rhombohedral intermetallic BaLa2Co(11-20) slab [R3m], slab thickness = 6.1 Å
functional: hybrid DFT (HSE06)
density of states within about 0.2 eV of the Fermi level: 0.901 states/eV per atom

CaAlF6 [Fm-3m], (001) surface, 4.0 Å film
functional: WC
remark: doubtful
work function: 8.86 eV

rhombohedral zinc chromium tin oxide (ZnCr2SnO6) [R3], N replacing O (site 2 of 2), 1 out of 24
functional: hybrid DFT (HSE06)
remark: doubtful
computed widest gap near the Fermi level: 1.744 eV

fcc iron [Fm-3m], Pt at a substitutional site, 1 out of 27
functional: r2SCAN+rVV10
substitution energy: -0.83 eV